Crystal  Symmetry  Method  Distance to the next valence band [eV]
BiHP4O12  P-1  DFT-r2SCAN  0.01
HgK2Rb2As2  R-3m  r²SCAN+rVV10  0.02
IrZrLiGe  F-43m  DFT-r2SCAN  0.00
C10H12N4O  P2/c  r²SCAN+rVV10  0.25
C12H8ClNO5S  P-1  r²SCAN+rVV10  0.24
baddeleyite-type TiO2  P21/c  DFT-r2SCAN  0.01
NbCsOBr4  C2  r²SCAN+rVV10  0.05
Ba2ZnTeO6  Fm-3m  DFT-r2SCAN  0.00
Sn2MgCaSe4  P2/m  r²SCAN+rVV10  1.26
C15H10N2OS  P-1  r²SCAN+rVV10  0.34
InScZnS4  Imma  DFT-r2SCAN  0.05
Ag5AsSe4Cl2  Amm2  r²SCAN+rVV10  0.19
CsPrZnTe3  Cmcm  r²SCAN+rVV10  0.02
BaLiRbCl4  P2_1/m  r²SCAN+rVV10  0.00
Na(NH3)2Br  C2/c  r²SCAN+rVV10  0.01
BiPrCs2S4  P2/m  r²SCAN+rVV10  0.65
RbKCuAs  P21/m  r²SCAN+rVV10  0.26
Nd2PrTl3Se6  C2/m  r²SCAN+rVV10  1.03
C3H11Br3InNSi  P21/c  r²SCAN+rVV10  0.00
RbYbCl3  P63/mmc  r²SCAN+rVV10  0.00
LaCa2GeS4Cl3  Cmc2_1  DFT-r2SCAN  0.03
Al2CaSiO6  C2/c  DFT-r2SCAN  0.09
CsRa2I5  Immm  r²SCAN+rVV10  0.10
PtNaKH6  P312  DFT-r2SCAN  0.00